DFT results

formula  space group  system  theory  remark  result
Ir(cyclo[CCHCHCHCH])(C2H4)2 adsorbed on Si-terminated IrSi(011) (axes b < a < c)  -  -  optB88-vdW//rev-vdW-DF2  the same calculation in rev-vdW-DF2 missed its lab check  ΔE_f (vs. Ir(s), CH4(g), H2(g)) 8.55 eV
3C-CSi  F-43m  Ti atom occupying a Si lattice site (TiSi), zero net charge  r²SCAN + T-matrix and Boltzmann transport  this method missed its lab check; may not be converged in the phonon mesh  number density of defects degrading the 300 K lattice thermal conductivity by 10% 6.5e+18 cm^-3; number density of defects degrading the 300 K lattice thermal conductivity by 50% 1.5e+20 cm^-3
SiH2SiH2 adsorbed on Si-terminated tetragonal MoSi2(112)  -  -  optB88-vdW//rev-vdW-DF2  the same calculation in rev-vdW-DF2 missed its lab check; some starts fell apart, so it may be short-lived  reaction energy of formation from gaseous SiH4 and gaseous H2 -1.06 eV
Al–Zr pair (neutral atoms, isolated)  -  lowest-energy electronic solution found, vs. two non-interacting atoms  scalar-relativistic CCSD(T)  not checked against measurements  V(r = 1.2 Å) 47.29 eV; V(r = 1.3 Å) 31.19 eV; V(r = 1.4 Å) 20.71 eV; V(r = 2 Å) 0.860 eV; V(r = 2.2 Å) -0.366 eV; V(r = 2.4 Å) -1.149 eV
surface reaction SiH2Cl(ads) → SiHCl(ads) + H(ads) on C49-TiSi2(021) with Si termination (lattice parameters a < c < b)  -  -  optB88-vdW//rev-vdW-DF2  not checked against measurements  ΔE of reaction with adsorbates at infinite separation -0.11 eV
gas-phase dissociative ionization e⁻ + BMe2(NH2) → BMe2⁺ + NH2 + 2 e⁻  -  -  PBE0-D3(BJ)//ωB97X-D3(BJ)  not checked against measurements  thermochemical onset at 0 K 11.74 eV
am-SiO2 with a surface concentration of 4.1 Si-CH3 moieties per nm²  -  surface C atom (bonded to 3 H; 1.3 Å below the adsorbate-free surface's top heavy atom) beside reacted atomic Cl (bonded to the surface, from which CH3 came loose), 0.69 nm⁻² coverage  HSE06 ΔSCF on r²SCAN+rVV10 geometries  its lab check passed, but had no case like this; one small patch, and a learned potential made the glass; other products may be lower; about the mean of a spin-split line  C 1s BE (vs. E_vac of the adsorbate-free surface, one-point calibration to experiment) 290.36 eV
gas-phase reaction BiH2(nPr) → BiH2 + nPr  -  -  CCSD(T)//PBE0-D3(BJ)  not checked against measurements  bond dissociation energy at 298 K (as an enthalpy) 198.0 kJ/mol